Calculated properties

Compound  Symmetry  Case  Theory  Remark  Result
alpha-quartz silica  #154  As on the Si site, μ_tot(q = 0) = 1 μB, μ_tot(q = -1) = 0 μB  r²SCAN + one-dimensional multiphonon theory with HSE06 coupling  one charge is never the lowest (negative U); other routes probably dominate; such values missed their lab check badly, and real capture can be far faster  hole capture cross-section σp at 300 K via direct multiphonon emission, defect charge q = -1 before capture 1.3e-19 cm²
baddeleyite-type hafnia  -  La on the Hf site paired with the H interstitial, μ_tot(q = 0) = 0 μB, μ_tot(q = -1) = 1 μB  HISS + one-dimensional multiphonon theory with HSE06 coupling  one charge is never the lowest (negative U); from an extrapolated curve; such values missed their lab check badly, and real capture can be far faster  electron-capture cross section of the 0 charge state at 300 K, direct multiphonon process 8.4e-16 cm²
gallium nitride  -  Si on the Ga site paired with a N monovacancy, net magnetization 1 μB (q = +3), 0 μB (q = +2), metastable geometry for q = +2  DD-r²SCAN + one-dimensional multiphonon theory with HSE06 coupling  one charge is never the lowest (negative U); the pair isn't bound at some charges; other routes probably dominate; the repulsion is overstated; such values missed their lab check badly, and real capture can be far faster  hole capture cross-section σp at 300 K via direct multiphonon emission, defect charge q = +2 before capture 3.1e-21 cm²
4H-SiC  P63mc  Ti on Si's site next to a vacancy of C, on the hexagonal site of C and the quasi-cubic site of Si, net spin 0 μB at charge +2 and 1 μB at charge +1  r²SCAN + one-dimensional multiphonon theory with HSE06 coupling  such values missed their lab check badly, and real capture can be far faster  hole capture cross-section σp at 300 K via direct multiphonon emission, defect charge q = +1 before capture 6.3e-20 cm²
InGaZnO4  P2/m  Li on Zn's site next to a vacancy of O, with its cations ordered, on the O site with 3 In + 1 Zn neighbours at a mean 2.12 Å, net spin 1 μB at charge 0 and 0 μB at charge -1  DD-r²SCAN + one-dimensional multiphonon theory with HSE06 coupling  one charge is never the lowest (negative U); such values missed their lab check badly, and real capture can be far faster  electron-capture cross section of the 0 charge state at 300 K, direct multiphonon process 1.7e-13 cm²
silicon  -  substitutional Al paired with substitutional Au, μ_tot(q = -1) = 1 μB, μ_tot(q = -2) = 0 μB  DD-r²SCAN + one-dimensional multiphonon theory with HSE06 coupling  such values missed their lab check badly, and real capture can be far faster  electron-capture cross section of the -1 charge state at 300 K, direct multiphonon process 3.9e-17 cm²
beta-silicon nitride  -  Ge on the Si site paired with a N monovacancy, N sublattice position coordinated by 3 Si atoms, mean separation 1.74 Å, total spin magnetization 0 μB (charge state +1), 1 μB (charge state 0), metastable state of the 0 defect  DD-r²SCAN + one-dimensional multiphonon theory with HSE06 coupling  from an extrapolated curve; other routes probably dominate; depends on where the coupling is taken; such values missed their lab check badly, and real capture can be far faster  electron-capture cross section of the +1 charge state at 300 K, direct multiphonon process 1.8e-23 cm²